| compound | space group | theory | remark | mixing energy relative to ZrSi and ZrGe in the Cmcm structure [meV/atom] |
|---|---|---|---|---|
| Zr6SiGe5 | C2, monoclinic | TPSS | doubtful: it includes the strain energy of another functional's geometry | 4.959 |